crystal, symmetry, case, method, result
Sr3ZnN, Pm-3m, "neutral N vacancy (VN), 35-site supercell", HSE06 hybrid DFT, D(E) averaged from about 0.4 eV below to about 0.4 eV above E_F 0.597 states/eV per atom
FeRh2S4, I41/amd, "Fe-site Cr (CrFe), 1-in-4 replacement", SCAN+rVV10, D(E) averaged from about 0.4 eV below to about 0.4 eV above E_F 0.473 states/eV per atom; near-E_F spin polarization -3.43 %; total spin magnetic moment of the cell 12.3 μB; maximum local spin moment 3.003 μB